At the HSE level, the point defect Rh_Si in Si2N2O (Cmc2_1) (sublattice concentration 1/12) (remark: doubtful: it includes the strain energy of another functional's geometry) shows a substitution energy E_sub of 7.74 eV.
According to r2SCAN+D3(BJ), the point defect Sn_V in Ca3V2O8 (calcium vanadium oxide) (C2/m) (sublattice concentration 1/8) has a substitution energy E_sub of 7.12 eV.
According to PET-OMAD-S (machine-learned potential), Li substituting for Ag in AgAl4 (I4/mmm) (1 in 5) has a substitution energy E_sub of -0.36 eV.
At the PET-OMAD-S (machine-learned potential) level, the point defect Pb_Sn (site 2 of 3) in La-Ni-Ir-Sn compound La2Ni3IrSn4 (C222) (sublattice concentration 1/12) shows a substitution energy E_sub of 0.81 eV.
At the HSE level, the point defect Ag_Zn in Mg-Zn compound Mg5Zn (Pmmm) (sublattice concentration 1/12) shows a substitution energy E_sub of -0.35 eV.
According to HSE, Pb substituting for Mg (14-fold site) in Ba4Mg3Ag (P4/mmm) (1 in 12) (remark: doubtful) has a substitution energy E_sub of -1.37 eV.
At the r²SCAN level, Sn substituting for Ge in Sr3GeO5 (I4/mcm) (1 in 4) shows a substitution energy E_sub of 2.29 eV.
According to SevenNet-l3i5 (machine-learned potential), Cr substituting for V in VRh3 (Pm-3m) (1 in 8) has a substitution energy E_sub of 0.93 eV.
At the GGA-PBEsol level, the point defect Mn_Ti (site 1 of 2) in AlGaCo2Ir2Ti2 (P-4m2) (sublattice concentration 1/8) shows a substitution energy E_sub of 1.36 eV.
At the mBEEF level, the point defect Se_At in YLiFr2At6 (Fm-3m) (sublattice concentration 1/24) (remark: doubtful: it includes the strain energy of another functional's geometry) shows a substitution energy E_sub of 1.84 eV.
At the r2SCAN+SOC level, Pb substituting for In (site 2 of 2) in Y3Sc2In2N7 (Imm2) (1 in 4) (remark: doubtful: it includes the strain energy of another functional's geometry) shows a substitution energy E_sub of 2.89 eV.
According to TM, the point defect K_Sr (9-fold site) in Sr-Ag-Zn compound Sr5Ag2Zn (Fmmm) (sublattice concentration 1/20) (remark: doubtful: it includes the strain energy of another functional's geometry) has a substitution energy E_sub of 0.72 eV.
At the PET-OMat-S (machine-learned potential) level, the point defect Ta_Nb in YNbSi (yttrium niobium silicide) (P4/nmm) (sublattice concentration 1/8) shows a substitution energy E_sub of 0.08 eV.
At the r2SCAN+D3(BJ) level, Au substituting for Cd in Mg2Ag3Cd3 (P-6m2) (1 in 9) (remark: doubtful: it includes the strain energy of another functional's geometry) shows a substitution energy E_sub of -0.71 eV.
At the GGA-PBEsol level, the point defect Fe_Ni in D019 InNi3 (sublattice concentration 1/18) shows a substitution energy E_sub of 0.24 eV.
According to r²SCAN, Pb substituting for Ge in Hf3Ta2Ge3 (P63/mcm) (1 in 12) (remark: doubtful: two programs disagree under PBEsol) has a substitution energy E_sub of 2.31 eV.